With PBEsol, we obtain for NaAs (space group P4/mmm) (remark: doubtful) a mean Fermi velocity of 10.15 10⁵ m/s.

With PBEsol, we obtain for Mn₃Si (space group Pm3̄m) (constrained to the Ni₃Si lattice) (remark: doubtful) a mean Fermi velocity of 2.343 10⁵ m/s.

Calculations on ScNbH₂ (space group Pmmm) (under uniaxial strain of +0.8% in the [100] direction) with r²SCAN (remark: doubtful) yield a mean Fermi velocity of 3.443 10⁵ m/s.

With r²SCAN, we obtain for CeO (space group Fm3̄m) a mean Fermi velocity of 2.090 10⁵ m/s, a shear modulus (Hill average) of 84.61 GPa, a Young's modulus (Hill average) of 215.5 GPa, an elastic constant C11 of 344.5 GPa, an elastic constant C12 of 65.63 GPa and an elastic constant C44 of 59.83 GPa.

With PBE, we obtain for L12 Pd₃Fe a mean Fermi velocity of 2.739 10⁵ m/s, a spin polarisation near the Fermi level of -50.46 % and a largest spin moment on one atom of 3.292 μB. Measurements on Pd3Fe (Pm-3m) find an ordered moment of 3 μB (Cu3Au (L1_2) type, ordered, for Fe, extrapolated to 0 K, neutron diffraction and magnetization).

With PBEsol, we obtain for CoCu (space group R-3m) a mean Fermi velocity of 3.420 10⁵ m/s and a largest spin moment on one atom of 1.579 μB.

With r²SCAN, we obtain for Cu (under biaxial strain of +1% in the (001) plane) a mean Fermi velocity of 11.55 10⁵ m/s.

Calculations on MnPt₃ (space group Pm3̄m) (constrained to the MnNi₃ lattice) with TPSS (remark: doubtful) yield a mean Fermi velocity of 4.555 10⁵ m/s.

Calculations on W₂Ta (space group P3̄m1) (constrained to the W₂Mo lattice) with PBE (remark: doubtful) yield a mean Fermi velocity of 7.694 10⁵ m/s.

Calculations on VMn (space group Pm-3m) with AM05 yield a mean Fermi velocity of 4.990 10⁵ m/s.

Calculations on PdAgCuSb (space group P3m1) with LDA (remark: doubtful) yield a mean Fermi velocity of 7.221 10⁵ m/s.

Calculations on CuRu3 (space group R-3m) with PBE (remark: doubtful) yield a mean Fermi velocity of 4.978 10⁵ m/s.